DFT results

Q: What does rev-vdW-DF2 give for NbMo3SSe7 (space group P3m1)?
A: The electronic DOS in a window of about ±0.4 eV centered on the Fermi energy is 0.215 states/eV per atom.